Simulation summary

Formula & System & Functional & Remark & Stable net charge for a Fermi energy anywhere between the band edges of the WSe2 monolayer [e] \\
\hline
•O=Hf2 center near the interface of a-HfO2 with single-layer WSe2 & z = 1.6 Å into amorphous HfO2, with z = 0 at interface 1 & HISS & one site in one model; shallow levels aren't counted & -1 \\